PBEsol run on CaBi₂ [Cmcm], (0 0 1) slab, 6.8 Å thick film finished: work function φ = 3.95 eV
PBE run on zinc-blende SnGe, (1 1 0) slab, 8.8 Å thick hydrogen-passivated film finished: surface energy referenced to the bulk and molecular H₂ = 0.415 J/m²
MACE-MPA-0 (machine-learned potential) run on ScZnGaO₄ [R3m], neutral Ga-site vacancy (VGa), 28-atom host supercell, chemical potentials taken from the elemental phases finished: defect formation enthalpy ΔH_f = 8.20 eV
r2SCAN run on Pd [Fm-3m] (remark: doubtful) finished: N(E) within ~0.4 eV of E_F = 1.602 states/eV per atom